Computed values

crystal	space group	case	functional	remark	result
cassiterite (tin dioxide)	-	Tc incorporated on the Sn sublattice (TcSn), charge 0, spin 3/2, about D2h symmetry	HSE06	-	total spin population on the O atoms 0.50 electrons; total spin population on the Sn atoms 0.05 electrons; total spin population on the Tc atoms 2.45 electrons
zircon (ZrSiO4)	-	Y–Y complex (YZr–YZr), charge state -1, total spin 1/2, point group approx. Cs	HSE06	-	total spin population on the O atoms 1.03 electrons; total spin population on the Si atoms -0.02 electrons; total spin population on the Y atoms -0.01 electrons; total spin population on the Zr atoms 0.00 electrons
monoclinic zirconium dioxide	-	Si–Sr complex (SiZr–SrZr), defect charge -1, electron spin 1/2, point symmetry ~C1	HSE06	this charge is never the stable one	total spin population on the O atoms 1.02 electrons; total spin population on the Si atoms 0.00 electrons; total spin population on the Sr atoms 0.01 electrons; total spin population on the Zr atoms -0.02 electrons
α-quartz SiO2	P3221	Zr on Si's site next to interstitial O, charge +1, spin 1/2, about C1 symmetry	HSE06	-	total spin population on the O atoms 1.00 electrons; total spin population on the Si atoms 0.01 electrons; total spin population on the Zr atoms 0.00 electrons